DFT results

Formula & Case & Method & Remark & Total energy of the corresponding bulk phase relative to the bulk m-phase (P21/c) [meV per cation] \\
\hline
a free-standing (101) film of 5 cation layers cut from polar orthorhombic (Pca21) ZrO2 & polar axis c, bare, faces named by its polarization as cut & PBEsol on r2SCAN+rVV10 geometries & not checked against measurements & 52.3 \\
3-cation-layer free-standing R3 HfO₂(111) slab & indexed on a 5.1 × 5.1 × 5.1 Å cell, bare, faces named by its polarization as cut & LDA on r2SCAN+rVV10 geometries & not checked against measurements & 182.9 \\
a free-standing (011) film of 8 cation layers cut from polar orthorhombic (Pca21) Hf0.5Zr0.5O2 & polar axis c, Hf and Zr in alternate planes, with 3 × (O replaced by NH) on each face per 37 Å² cell & r2SCAN on r2SCAN+rVV10 geometries & not checked against measurements & 54.6 \\